Calculated properties

When Nb12Fe2PdRu in Fm-3 is calculated with OFR2, the DOS near EF (about ±0.4 eV) is 0.826 states/eV per atom and the energy of mixing ΔE_mix (reference states: Nb6FeRu and Nb6FePd, both in space group Pm-3) is -7.727 meV/atom. We ran r²SCAN+D3(BJ) on Ga5InSe3Te3 in Cm, #8 and found that its conduction-band effective mass is 0.27 m0. When a neutral Ga-on-Pt antisite in Mg2PtGaO6 in R3 (40-atom cell) is calculated with r2SCAN meta-GGA (remark: doubtful: the average over energy may be far from the value at the Fermi level itself, and can even change the other way), the DOS near EF (about ±0.4 eV) is 0.449 states/eV per atom. Experimentally, undoped P2SiZn (chalcopyrite, I-42d) has a band gap of 2.07 eV (298 K, pseudodirect, possibly indirect). We ran DFT (PBEsol) on Sc replacing Zn in chalcopyrite P2SiZn in I-42d, #122 (1 in 8) (remark: doubtful: the moment doesn't fit the electron count, so bands are partly filled on this k-mesh) and found that its theoretical largest spacing between adjacent energy levels near the Fermi level is 1.099 eV and its theoretical energy separation between the highest filled and lowest empty states is 0.000 eV.